First-principles data

Calculations on an ordered monolayer of the alkyne C12H5F17 (R-C≡CH → RCC* + ½ H2, R = 1H,1H,2H,2H-perfluorodecyl) on bare TiN(100) (3.2 molecules per nm², 2 per cell) with optB88-vdW on rev-vdW-DF2 geometries (remark: not checked against measurements; noisy by about 0.05 eV) yield a bare-surface work function Φ0 of 3.19 eV.

Calculations on an ordered monolayer of the phosphonic acid C10H6F17O3P (R-PO(OH)2 → RPO3H* + ½ H2, R = 1H,1H,2H,2H-perfluorodecyl) on bare Ir(111) (2.24 molecules per nm², 1 per cell) with BEEF-vdW on rev-vdW-DF2 geometries (remark: not checked against measurements) yield a bare-surface work function Φ0 of 5.72 eV.